PBEsol+DMFT at 600 K with a fixed double counting predicts that LiScFe2P2 (space group Pmn21) (double counting: fixed, kelvin: 600) has a magnetic ions' share of the states at the poorer edge of the gap by DMFT, taken as 0 if there is no gap or a wide band sets it of 0.0 %.